DFT results

Zn2NCl [R3m], sheet, 1 layer
functional: PBE+D3(BJ)
mean distance to the nearest neighbour: 2.057 Å
height between the outermost atoms: 3.495 Å
lattice constant a: 3.447 Å

orthorhombic MgGeN2 [Pna2_1, No. 33], (100) surface, 13.7 Å thick film
functional: GGA-PBEsol
mean distance to the nearest neighbour: 1.875 Å
distance between the film's outermost nuclei: 12.11 Å
shortest distance between two atoms: 1.755 Å

Na3Pb2 [C2/m, No. 12], (110) surface, 5.1 Å thick film
functional: LDA
mean distance to the nearest neighbour: 3.155 Å
distance between the film's outermost nuclei: 3.789 Å
shortest distance between two atoms: 3.149 Å

Cu4Zn [I4/m], (110) surface, 12.3 Å film
functional: GGA-PBE
mean distance to the nearest neighbour: 2.527 Å
distance between the film's outermost nuclei: 11.19 Å
shortest distance between two atoms: 2.467 Å

NbSe2 [R-3m, No. 166], sheet, 2 ML
functional: PBE+D3(BJ)
mean distance to the nearest neighbour: 2.595 Å
height between the outermost atoms: 9.738 Å
mean spacing of the layers: 6.352 Å

SnGeH, sheet, F substitution at the outermost H sites
functional: GGA-PBE
mean distance to the nearest neighbour: 2.101 Å
height between the outermost atoms: 9.168 Å
distance from a replaced site to the nearest atom of the rest of the film: 1.785 Å

CuInSTe [R3m, No. 160], (11-20) surface, 6.3 Å thick film
functional: GGA-PBEsol
mean distance to the nearest neighbour: 2.377 Å
distance between the film's outermost nuclei: 4.821 Å
shortest distance between two atoms: 2.210 Å

Pd, (001) surface, 9.8 Å thick film
functional: GGA-PBE
mean distance to the nearest neighbour: 2.768 Å
distance between the film's outermost nuclei: 7.799 Å
shortest distance between two atoms: 2.766 Å

Ta2TiC3 [Immm, No. 71], (010) surface, 8.9 Å thick film
functional: GGA-PBE
mean distance to the nearest neighbour: 2.133 Å
distance between the film's outermost nuclei: 6.779 Å
shortest distance between two atoms: 2.050 Å

RhRu2 [P-3m1, No. 164], (10-11) surface, 11.0 Å thick film
functional: GGA-PBE
mean distance to the nearest neighbour: 2.606 Å
distance between the film's outermost nuclei: 9.943 Å
shortest distance between two atoms: 2.552 Å

SrCaSi [Pnma, No. 62], (010) surface, 9.8 Å thick film
functional: GGA-PBEsol
mean distance to the nearest neighbour: 2.984 Å
distance between the film's outermost nuclei: 7.876 Å
shortest distance between two atoms: 2.856 Å

NaLaS2 [I4_1/amd, No. 141], (110) surface, 6.1 Å thick film
functional: GGA-PBEsol
mean distance to the nearest neighbour: 2.750 Å
distance between the film's outermost nuclei: 4.019 Å
shortest distance between two atoms: 2.698 Å

Sn3Se2Te [P-3m1, No. 164], (11-20) surface, 8.7 Å thick film
functional: r²SCAN
mean distance to the nearest neighbour: 2.796 Å
distance between the film's outermost nuclei: 6.714 Å
shortest distance between two atoms: 2.747 Å

ZrTa2C3 [Immm, No. 71], (001) surface, 4.8 Å thick film
functional: GGA-PBE
mean distance to the nearest neighbour: 2.216 Å
distance between the film's outermost nuclei: 3.330 Å
shortest distance between two atoms: 2.149 Å

VB, (001) film, thickness ≈ 9 Å, Ni substituted for the outermost V
functional: GGA-PBE
mean distance to the nearest neighbour: 1.950 Å
height between the outermost atoms: 7.253 Å
distance from a replaced site to the nearest atom of the rest of the film: 2.066 Å

V2C [P-3m1], (10-10) surface, 7.5 Å film
functional: GGA-PBEsol
mean distance to the nearest neighbour: 1.974 Å
distance between the film's outermost nuclei: 6.046 Å
shortest distance between two atoms: 1.936 Å

ZrMoN2 [P-6m2], (11-20) surface, 7.5 Å film
functional: GGA-PBEsol
mean distance to the nearest neighbour: 2.095 Å
distance between the film's outermost nuclei: 6.088 Å
shortest distance between two atoms: 2.012 Å

Ga3Sn [Cm, No. 8], (010) surface, 5.2 Å thick film
functional: GGA-PBE
mean distance to the nearest neighbour: 2.607 Å
distance between the film's outermost nuclei: 2.854 Å
shortest distance between two atoms: 2.553 Å

TaSnTe4 [P2/m, No. 10], sheet, 1-layer slab
functional: PBE+D3(BJ)
mean distance to the nearest neighbour: 2.822 Å
height between the outermost atoms: 3.523 Å
lattice constant a: 3.758 Å
lattice constant b: 7.312 Å

Ag, (001) film, thickness ≈ 12 Å, Pt substituted for the outermost Ag
functional: LDA
mean distance to the nearest neighbour: 2.788 Å
height between the outermost atoms: 9.815 Å
distance from a replaced site to the nearest atom of the rest of the film: 2.769 Å

monoclinic HfO2, (010) surface, 5.1 Å thick film
functional: LDA
mean distance to the nearest neighbour: 1.959 Å
distance between the film's outermost nuclei: 4.088 Å
shortest distance between two atoms: 1.909 Å

Pb4SnSe5 [I4/mmm, No. 139], (100) surface, 6.4 Å thick film
functional: LDA
mean distance to the nearest neighbour: 2.827 Å
distance between the film's outermost nuclei: 4.165 Å
shortest distance between two atoms: 2.719 Å

W, (110) film, thickness ≈ 11 Å, Ag substituted for the outermost W
functional: GGA-PBE
mean distance to the nearest neighbour: 2.735 Å
height between the outermost atoms: 9.204 Å
distance from a replaced site to the nearest atom of the rest of the film: 2.879 Å

CoFe [Imma, No. 74], (001) surface, 4.0 Å thick film
functional: GGA-PBE
mean distance to the nearest neighbour: 2.371 Å
distance between the film's outermost nuclei: 2.009 Å
shortest distance between two atoms: 2.371 Å